Calculated properties

With rev-vdW-DF2, we obtain for the band of the symmetric N-H stretch of NH2 bonded to Si (3 modes per cell) at the reacting site before the step N-H* + SiMe3(NMe2) → N-SiMe3* + HNMe2 on NH2/H-terminated Si(100)-(2×1) (one of each per dimer, all NH2 on the same side of the dimer row) (1.2 nm² cell) (remark: not checked against measurements) an infrared intensity (per cell, field normal to the surface) of 7.8 km/mol.

With rev-vdW-DF2, we obtain for the band of the bend of CH bonded to two C and Hf (mixed with the Si-O stretch of OH bonded to Si; the 5th highest in wavenumber of 6 such; 2 modes per cell) at the reacting site after the step O-H* + HfCp(NMe2)3 → O-Hf(C5H5)(NMe2)2* + HNMe2 on α-cristobalite SiO2(101) with 4.9 single silanols per nm² (1.6 nm² cell) (remark: not checked against measurements; the product may have lower forms) an infrared intensity (per cell, field normal to the surface) of 35 km/mol.

With PBEsol, we obtain for the band of the O-H stretch of hydrogen-bonded OH bonded to two Hf (2 modes per cell) at the reacting site before the step O-H* + SiMe3(NMe2) → O-SiMe3* + HNMe2 on hydroxylated (001) surface of monoclinic HfO2 with 7.6 bridging OH groups per nm² (1.1 nm² cell) (remark: not checked against measurements; rough, from few k-points) an infrared intensity (per cell, summed over both in-plane directions) of 2700 km/mol.

Calculations on the band of the bend of NH bonded to two Si (the lower in wavenumber of 2 such; 2 modes per cell) at the reacting site before the step N-H* + MoCl5 → N-MoCl4* + HCl on β-Si3N4(0001) functionalized with NH2 at 6.0/nm² and NH at 6.0/nm² (1.5 nm² cell) with rev-vdW-DF2 (remark: not checked against measurements) yield an infrared intensity (per cell, field normal to the surface) of 1.8 km/mol.

With r2SCAN+rVV10, we obtain for the band of the antisymmetric Hf-N stretch of N bonded to two C and Hf (mixed with the rock of CH3 bonded to N; skeletal bend at N bonded to two C and Hf; one mode per cell) at the reacting site after the step O-H* + Hf(NEtMe)4 → O-Hf(NEtMe)3* + HNEtMe on OH/H-terminated Ge(100)-(2×1) (one of each per dimer, all OH on the same side of the dimer row) (1.3 nm² cell) (remark: not checked against measurements; this method's intensities are noisy on Si and Ge, and weak ones by twofold or more; the product may have lower forms) an infrared intensity (per cell, field normal to the surface) of 0.2 km/mol.